Simulation summary

compound & space group & system & theory & result \\
\hline
4H-silicon carbide & - & substitutional Cl on the C site, 4H crystal, hexagonal (h) carbon lattice site, Q = +2, electron spin 1/2, roughly Cs defect geometry & DD-PBE0 on HSE06 geometries & integrated spin density summed over all C sites 0.27 electrons; integrated spin density summed over all Cl sites 0.02 electrons; integrated spin density summed over all Si sites 0.71 electrons \\
C & Fd-3m & Cl on C's site, charge +2, spin 1/2, about C3v symmetry & PBEsol on HSE06 geometries & integrated spin density summed over all C sites 0.80 electrons; integrated spin density summed over all Cl sites 0.20 electrons \\
silicon & - & C-Zn pair (C$_{\mathrm{Si}}$–Zn$_{\mathrm{Si}}$), net charge -1, electron spin 1/2, roughly Cs local symmetry & HSE06 & integrated spin density summed over all C sites 0.01 electrons; integrated spin density summed over all Si sites 0.87 electrons; integrated spin density summed over all Zn sites 0.12 electrons \\